- bare La2O3(0001) in its hexagonal phase, band of the La-O stretch of O bonded to Hf and two La (mixed with the Hf-Cl stretch of Cl bonded to Hf; one mode per cell) at the reacting site after the step HfCl4 → HfCl3* + Cl*, 1.2 nm² supercell: r2SCAN+rVV10 (remark: other bonds also changed, which the equation doesn't show; the product may have lower forms) bond length averaged over the stretching bonds 2.536 angstrom, longitudinal Cartesian force constant between the bonded atoms 1.3 eV/Å²
- CuAu in P4/mmm, cleavage along the (001) plane, CuAu I-type structure: r²SCAN (remark: this method missed its lab check; leaves out plastic flow and lattice trapping) minimum Griffith mode-I fracture toughness over crack-front directions 0.442 MPa m^0.5, highest mode-I Griffith critical stress intensity KG among all crack-front directions 0.508 MPa m^0.5